DFT results

## PbBa2O3 (No. 2)
r²SCAN+SOC results
energy separation of the spin-split valence bands: 0.00 meV
VB spin-splitting coefficient α: 0.00 eV Å
conduction-band spin splitting: 0.00 meV
spin-splitting coefficient αCB: 0.00 eV Å

## AlPSe4 (No. 15)
r²SCAN+SOC results
energy separation of the spin-split valence bands: 0.00 meV
VB spin-splitting coefficient α: 0.00 eV Å
conduction-band spin splitting: 0.00 meV
spin-splitting coefficient αCB: 0.00 eV Å

## C6H8Cl3NO (No. 14)
r²SCAN+SOC results
energy separation of the spin-split valence bands: 0.00 meV
VB spin-splitting coefficient α: 0.00 eV Å
conduction-band spin splitting: 0.00 meV
spin-splitting coefficient αCB: 0.00 eV Å

## RbCuSe2O8 (No. 12)
r²SCAN+SOC results
energy separation of the spin-split valence bands: 0.00 meV
VB spin-splitting coefficient α: 0.00 eV Å
conduction-band spin splitting: 0.00 meV
spin-splitting coefficient αCB: 0.00 eV Å

## PaCl5 (No. 15)
r²SCAN+SOC results
energy separation of the spin-split valence bands: 0.00 meV
VB spin-splitting coefficient α: 0.00 eV Å
conduction-band spin splitting: 0.00 meV
spin-splitting coefficient αCB: 0.00 eV Å

## BeGa2I4 (Cm)
r²SCAN+SOC results
energy separation of the spin-split valence bands: 41 meV
VB spin-splitting coefficient α: 0.62 eV Å
conduction-band spin splitting: 5 meV

## BiLa3Na4S8 (No. 166)
r²SCAN+SOC results
energy separation of the spin-split valence bands: 0.00 meV
VB spin-splitting coefficient α: 0.00 eV Å
conduction-band spin splitting: 0.00 meV
spin-splitting coefficient αCB: 0.00 eV Å

## Zn2CaCs3F9 (No. 164)
r²SCAN+SOC results
energy separation of the spin-split valence bands: 0.00 meV
VB spin-splitting coefficient α: 0.00 eV Å
conduction-band spin splitting: 0.00 meV
spin-splitting coefficient αCB: 0.00 eV Å

## In2Mg2RbCl7 (No. 12)
r²SCAN+SOC results
energy separation of the spin-split valence bands: 0.00 meV
VB spin-splitting coefficient α: 0.00 eV Å
conduction-band spin splitting: 0.00 meV
spin-splitting coefficient αCB: 0.00 eV Å

## orthorhombic PbCsBr3
r²SCAN+SOC results
energy separation of the spin-split valence bands: 0.00 meV
VB spin-splitting coefficient α: 0.00 eV Å
conduction-band spin splitting: 0.00 meV
spin-splitting coefficient αCB: 0.00 eV Å

## AlP2O6F (C2/c)
r²SCAN+SOC results
energy separation of the spin-split valence bands: 0.00 meV
VB spin-splitting coefficient α: 0.00 eV Å
conduction-band spin splitting: 0.00 meV
spin-splitting coefficient αCB: 0.00 eV Å

## C6H14Cl2Na2O9S2 (No. 15)
r²SCAN+SOC results
energy separation of the spin-split valence bands: 0.00 meV
VB spin-splitting coefficient α: 0.00 eV Å
conduction-band spin splitting: 0.00 meV
spin-splitting coefficient αCB: 0.00 eV Å

## C18H19BrO2 (No. 4)
r²SCAN+SOC results
energy separation of the spin-split valence bands: 0.00 meV
conduction-band spin splitting: 0.00 meV

## ZnAgKBr4 (No. 11)
r²SCAN+SOC results
energy separation of the spin-split valence bands: 0.00 meV
VB spin-splitting coefficient α: 0.00 eV Å
conduction-band spin splitting: 0.00 meV
spin-splitting coefficient αCB: 0.00 eV Å

## NaLi3BaB6O12 (R-3)
r²SCAN+SOC results
energy separation of the spin-split valence bands: 0.00 meV
VB spin-splitting coefficient α: 0.00 eV Å
conduction-band spin splitting: 0.00 meV
spin-splitting coefficient αCB: 0.00 eV Å

## Zr3Y4O12 (No. 2)
r²SCAN+SOC results
energy separation of the spin-split valence bands: 0.00 meV
VB spin-splitting coefficient α: 0.00 eV Å
conduction-band spin splitting: 0.00 meV
spin-splitting coefficient αCB: 0.00 eV Å